Computed values

crystal; space group; system; method; remark; ΔEf [eV]
Re3MoO12; P4/mmm; neutral Re interstitial, 32-atom cell, from the pure elements; AM05; doubtful: it includes the strain energy of another functional's geometry; 3.60
MoSe3TeW; Cm; neutral Mo-site vacancy (next to 4 Se and 2 Te), 24-atom cell, from the pure elements; rVV10; -; 3.67
NW; P3m1; neutral W-site vacancy, 36-atom cell, N-rich; DFT-PBEsol; -; 1.87
HfNW; P31m; neutral native Hf interstitial, 27-atom cell, from the pure elements; rSCAN; doubtful: it includes the strain energy of another functional's geometry; 8.27
In2PAs; P-4m2; neutral As vacancy, 32-atom cell, from the pure elements; SevenNet-l3i5 (machine-learned potential); -; 2.09
Au2Bi; Fd-3m; neutral Bi vacancy, 24-atom cell, Au-rich; DFT-PBEsol; doubtful; 0.99
Al3NP2; P3m1; neutral Al-site vacancy (next to 3 N and 1 P), 24-atom cell, from the pure elements; DFT-PBEsol; -; 4.47
YCoGa5; P4/mmm; neutral Co interstitial, 28-atom cell, from the pure elements; DFT-r2SCAN; doubtful: it includes the strain energy of another functional's geometry; 0.71
zincblende AsIn; F-43m; neutral As antisite on the In site, 32-atom cell, As-rich; optB88-vdW; doubtful: it includes the strain energy of another functional's geometry; 1.16
Bi4GeSe4SnTe4; -; neutral Sn antisite on the Bi site (site 2 of 4) in a sheet, 28-atom cell, from the pure elements; PET-OMat-S+D3(BJ) (machine-learned potential); -; -0.42
NbS3SeW; P3m1; neutral W-site vacancy, 24-atom cell, from the pure elements; SevenNet-0 (machine-learned potential); doubtful: it includes the strain energy of another functional's geometry; 3.65
Al5TaTi2; P4/mmm; neutral Ta-site vacancy, 32-atom cell, from the pure elements; DFT-PBE; doubtful: it includes the strain energy of another functional's geometry; 1.40
BaGe2O6Sr; P4/mmm; neutral Ge antisite on the Sr site, 40-atom cell, from the pure elements; DFT-PBE; doubtful: it includes the strain energy of another functional's geometry; 5.67
rocksalt AsLa; Fm-3m; neutral La-site vacancy, 32-atom cell, La-rich; SevenNet-0 (machine-learned potential); -; 4.93
Al4InN5; R3m; neutral N-site vacancy (site 1 of 5), 40-atom cell, from the pure elements; MACE-MPA-0 (machine-learned potential); -; 0.89
InAlBN3; Cm; neutral B-on-Al antisite (site 2 of 2), 36-atom cell, from the pure elements; PBE+D3(BJ); doubtful: it includes the strain energy of another functional's geometry; 1.19
W4SeTe7; Pm; neutral Te-on-W antisite (site 2 of 4), 24-atom cell, from the pure elements; optB88-vdW; doubtful: it includes the strain energy of another functional's geometry; 3.21
GeSi3; Amm2; neutral native Ge interstitial, under +0.75% of biaxial strain in the (11-20) plane, 32-atom cell, Ge-rich; PET-OMat-S (machine-learned potential); -; 3.27
CuP2; P21/c; neutral P-on-Cu antisite, 24-atom cell, P-rich; DFT-r2SCAN; -; 2.40
HfN4Nb2Ta; P3m1; neutral Nb-site vacancy (site 2 of 2), 32-atom cell, from the pure elements; DFT-r2SCAN; -; 2.79
B2 NiMn; Pm-3m; neutral Mn vacancy, 32-atom cell, Ni-rich; DFT-PBE; -; 1.39
Mg2O3Zn; I4/mmm; neutral Mg antisite on the Zn site, under +0.75% of biaxial strain in the (001) plane, 30-atom cell, from the pure elements; SevenNet-l3i5 (machine-learned potential); -; -2.80
PtPdGeSi; Pmn21; neutral Pd vacancy, 32-atom cell, from the pure elements; PET-OMAD-S (machine-learned potential); -; 1.60
cubic AsB; F-43m; neutral As antisite on the B site, 54-atom cell, B-rich; PBE+D3; doubtful: it includes the strain energy of another functional's geometry; 3.93
AgLiO6Ta2; R3; neutral Ag antisite on the Li site, 40-atom cell, from the pure elements; vdW-DF-cx; doubtful: it includes the strain energy of another functional's geometry; 3.68
PtSSe3Ti; P3m1; neutral Se-site vacancy (site 3 of 3), 24-atom cell, from the pure elements; SevenNet-l3i5 (machine-learned potential); doubtful: it includes the strain energy of another functional's geometry; 0.99
rocksalt CdO; -; neutral Cd-site vacancy, 32-atom cell, Cd-rich; DFT-PBEsol; -; 3.85
LiBa3Ru2O9; P63/mmc; neutral O interstitial, 30-atom cell, from the pure elements; DFT-PBE; "not the ground state; doubtful"; 1.09
BiNa6Sb; P-6m2; neutral O interstitial, 24-atom cell, from the pure elements; MACE-MPA-0 (machine-learned potential); -; -2.63
Ge3Si4Sn; P3m1; neutral Si-site vacancy (next to 4 Si), 32-atom cell, from the pure elements; DFT-PBE; -; 2.95
Si3CO8; C2; neutral O vacancy (site 1 of 4), 24-atom cell, from the pure elements; DFT-PBEsol; -; 5.02
wurtzite AlP; P63mc; neutral P interstitial, 36-atom cell, Al-rich; PET-OMat-S (machine-learned potential); -; 4.27